First-principles data

* (001) SnS surface (P4/nmm), 17.2 Å thick film: HISS+SOC ionization energy 4.72 eV [experiment: SnS (Pnma): ionisation energy 4.71 eV (single crystal, 300 K, XPS)]
* (100) BaSF surface (C2/m), 11.7 Å thick film: hybrid DFT (HSE06) ionization energy 3.85 eV
* ZrSn2Se6 (R-3), free-standing 2D crystal, 3-layer stack: BEEF-vdW ionization energy 6.35 eV
* (11-20) Ga4N3P surface (R3m), 5.0 Å thick film: hybrid DFT (HSE06) ionization energy 5.62 eV
* YbVO4 (I41/amd), (100) surface, 10.5 Å film: SOGGA (remark: 4f levels left out) ionization energy 7.28 eV
* Ga3Al2NP4, film, in (010) orientation,, film thickness ~8 Å, plane indexed on the ordered lattice, Sb replacing the outermost P atoms: hybrid DFT (HSE06) ionization energy 5.24 eV
* (010) Pb4AsI5 surface (C2/m), 8.9 Å thick film: LAK ionization energy 5.33 eV
* (10-10) Cs2SnHgBr6 surface (R-3), 9.2 Å thick film: DFT (r2SCAN) (remark: doubtful: the cells may differ in a second way, such as a distortion that only some of them made, so their differences needn't come from the stated change) ionization energy 6.07 eV